Computed values

Ga-I, b > c > a by r²SCAN + Boltzmann transport with electron-phonon scattering (remark: may not be converged) → phonon-limited resistivity at 295 K (along a) 7.21 μΩ cm, phonon-limited resistivity at 295 K (along b) 50.9 μΩ cm, phonon-limited resistivity at 295 K (along c) 17.0 μΩ cm, phonon-limited resistivity at 295 K (from the conductivity's mean over directions) 13.8 μΩ cm, electron mean free path at 295 K, as ρλ over the phonon-limited resistivity 13.4 nm
polar o-phase (Pca21) Hf0.5Zr0.5O2 (011) film with 8 layers of metal ions and vacuum on both sides, 1 H2O adsorbed per side and 1 H⁺ moved to the negative side from the positive side for every 37 Å², alternately stacked Hf and Zr planes, polar direction parallel to c by one-shot HSE06 on r²SCAN+rVV10 orbitals and geometries (remark: not checked against measurements; sensitive to the arrangement of H; the k-mesh can miss a band edge) → electron affinity (from the bulk band edge, polarization's positive face) 2.35 eV, electron affinity (from the bulk band edge, polarization's negative face) 2.09 eV
the reaction Rh(acac)3* + H* → Rh(acac)2* + Hacac* on Rh(211), Hacac: acetylacetone (enol), acac: acetylacetonate by RPBE//rev-vdW-DF2 (remark: this method puts whole depositions too far uphill) → reaction energy (each species adsorbed separately) -1.00 eV
bare TiN(100), reaction Mo(NtBu)2(NMe2)2 → Mo(NtBu)2(NMe2)* + NMe2* (Mo(NtBu)2(NMe2)2 = bis(tert-butylimido)bis(dimethylamido)molybdenum) at a full inhibitor layer of trimethoxy(propyl)silane (bound by Si(nPr)(OMe)3 → SiC5H13O2* + CH3O*; 1.7 per nm²), 1.78 nm² cell by rev-vdW-DF2//r²SCAN+rVV10 (remark: not checked against measurements; its electronic state is in doubt) → transition-state energy (relative to the separated reactants) 1.76 eV, activation barrier (from the adsorbed state) 2.37 eV, shift of the transition-state energy by the inhibitor (inhibited less uninhibited surface, each at its best site) 3.94 eV